{"compound": "InAgNi2", "space_group": "P4/mmm, tetragonal", "method": "DFT-PBEsol", "density of states within about 0.2 eV of the Fermi level [states/eV per atom]": 0.307, "shear modulus (Hill average) [GPa]": 61.02, "Young's modulus (Hill average) [GPa]": 161.6, "elastic constant C11 [GPa]": 223.8, "elastic constant C12 [GPa]": 100.6, "elastic constant C13 [GPa]": 136.5}
{"compound": "Al2PtIr", "space_group": "Pmmm, orthorhombic", "method": "DFT-HSE06", "density of states within about 0.2 eV of the Fermi level [states/eV per atom]": 0.210, "mean Fermi velocity [10⁵ m/s]": 9.745}
{"compound": "LaFe2C2", "space_group": "I4/mmm", "system": "+4.5% biaxial strain in the (001) plane, other dimensions held", "method": "DFT (LDA)", "density of states within about 0.2 eV of the Fermi level [states/eV per atom]": 0.603}
{"compound": "RhIr", "space_group": "I41/amd, tetragonal", "method": "LAK", "density of states within about 0.2 eV of the Fermi level [states/eV per atom]": 1.069, "mean Fermi velocity [10⁵ m/s]": 5.128}
{"compound": "VRu2", "space_group": "Immm", "system": "+1.6% biaxial strain in the (100) plane, other dimensions held", "method": "MS2", "density of states within about 0.2 eV of the Fermi level [states/eV per atom]": 1.316, "mean Fermi velocity [10⁵ m/s]": 3.277}
{"compound": "W2AlTa", "space_group": "Fm-3m, cubic", "method": "LAK", "density of states within about 0.2 eV of the Fermi level [states/eV per atom]": 1.003, "mean Fermi velocity [10⁵ m/s]": 3.818}
{"compound": "PdNi2Ga", "space_group": "P4/mmm", "method": "WC", "density of states within about 0.2 eV of the Fermi level [states/eV per atom]": 0.934, "mean Fermi velocity [10⁵ m/s]": 2.515, "spin polarisation near the Fermi level [%]": -39.91, "largest spin moment on one atom [μB]": 0.330}
{"compound": "MoNbZr2C3", "space_group": "R3m, rhombohedral", "method": "LDA (VWN)", "density of states within about 0.2 eV of the Fermi level [states/eV per atom]": 0.502}
{"compound": "rhombohedral CuLaO3", "system": "+2.4% axial strain in the [0001] direction", "method": "DFT-r2SCAN", "density of states within about 0.2 eV of the Fermi level [states/eV per atom]": 0.260, "energy relative to the unstrained cell [meV/atom]": 4.289, "uniaxial stress, positive in tension [GPa]": 4.978}
{"compound": "CuAg2W", "space_group": "P4/mmm, tetragonal", "method": "DFT-r2SCAN", "density of states within about 0.2 eV of the Fermi level [states/eV per atom]": 0.560}
{"compound": "ZnCo4Ti3", "space_group": "R-3m, rhombohedral", "method": "DFT-r2SCAN", "density of states within about 0.2 eV of the Fermi level [states/eV per atom]": 0.337, "spin polarisation near the Fermi level [%]": 87.73, "largest spin moment on one atom [μB]": 1.136}
{"compound": "delta-tungsten mononitride", "space_group": "P-6m2, hexagonal", "method": "OFR2", "density of states within about 0.2 eV of the Fermi level [states/eV per atom]": 0.507, "mean Fermi velocity [10⁵ m/s]": 7.167}
{"compound": "CdAu3Y4", "space_group": "P4/mmm, tetragonal", "system": "keeping the Y4Au3Zn lattice", "method": "DFT-r2SCAN", "density of states within about 0.2 eV of the Fermi level [states/eV per atom]": 0.548}
{"compound": "AuCu3-type YTl3", "space_group": "Pm-3m", "method": "WC", "density of states within about 0.2 eV of the Fermi level [states/eV per atom]": 0.534, "mean Fermi velocity [10⁵ m/s]": 6.626}
{"compound": "ZnFe3", "space_group": "Pm-3m, cubic", "method": "r2SCAN+SOC", "density of states within about 0.2 eV of the Fermi level [states/eV per atom]": 0.713, "largest spin moment on one atom [μB]": 2.701, "largest orbital moment on one atom, in size [μB]": 0.048}
{"compound": "HfPd3Au2", "space_group": "Cmmm", "method": "DFT-HSE06", "density of states within about 0.2 eV of the Fermi level [states/eV per atom]": 0.265}